Computed values

compound  space group  system  functional  remark  result
InAs (indium arsenide)  -  (110) film, roughly 9 Å in thickness, outermost As sites occupied by P  PBE0@PBE  -  electron affinity χ 3.69 eV
Pt2SSe2Te  Pm, #6  neutral Va_Pt (next to 2 S, 3 Se and 1 Te), 24-site supercell, all Δμ = 0 relative to the elemental phases  rev-vdW-DF2  doubtful: it includes the strain energy of another functional's geometry  formation enthalpy 1.56 eV
MgSiTe3  R3m  -  rVV10  -  density of states N(E) averaged over approximately EF ± 0.4 eV 0.548 states/eV per atom
In3Ga2P2As3  R3m  (11-20) surface, 6.2 Å film  r²SCAN  -  VBM depth below vacuum 5.31 eV
alpha-PbO2-type germanium dioxide(100) surface  -  t_film = 6.6 Å  PBE+D3  doubtful: it includes the strain energy of another functional's geometry  surface energy σ 1.63 J/m2
Sr2ZrTiO6  Fm-3m  -  PBE  -  formation energy -3.21 eV per atom
WMoS2Te2  P3m1, #156  Fe_W, substituted fraction x = 1/4  MACE-MPA-0 (machine-learned potential)  doubtful: it includes the strain energy of another functional's geometry  substitutional energy 1.04 eV
ilmenite nickel titanate(0001) surface  -  t_film = 13.8 Å  PBEsol+U  doubtful: it includes the strain energy of another functional's geometry  surface energy σ 2.04 J/m2
WC (tungsten carbide)  P63mc, #186  -  PBE  -  density of states N(E) averaged over approximately EF ± 0.2 eV 0.251 states/eV per atom; mean Fermi velocity ⟨vF⟩ 3.509 10⁵ m/s
Cd2SeTe  R3m  neutral Cd vacancy (next to 1 Se and 3 Te), 28-atom cell  PBEsol  doubtful: the moment doesn't fit the electron count, so bands are partly filled on this k-mesh  total spin moment per cell 0.746 μ_B; largest atomic spin magnetic moment 0.095 μ_B
Ti3TaNi2Al6  P2/m, #10  -  SevenNet-0 (machine-learned potential)  -  lowest Γ-point phonon frequency excluding acoustic modes (imaginary reported as negative) 53.70 cm⁻¹
zinc-blende Si0.5Ge0.5(110) surface  -  slab thickness 5.9 Å, H-passivated  HSE06@PBE  -  electron affinity χ 2.88 eV